Simulation summary

r2SCAN+rVV10 gives an unsupported (001) thin film of brookite-phase TiO2 with 6 cation layers (nitrogen incorporated at both surfaces, 1 × (2 N replacing 3 O) per side in each 50 Å² surface cell, axes of the 9.2 × 5.4 × 5.1 Å cell) (remark: not checked against measurements) a mean bond length of N bound to 3 cations (at the surface) of 1.91 Å, a mean Bader charge of N bound to 3 cations (at the surface) of -1.36 e, a mean bond length of N bound to 4 cations (at the surface) of 2.01 Å, a mean Bader charge of N bound to 4 cations (at the surface) of -1.48 e, a mean bond length of O bound to 2 cations (at the surface) of 1.84 Å and a mean Bader charge of O bound to 2 cations (at the surface) of -1.11 e.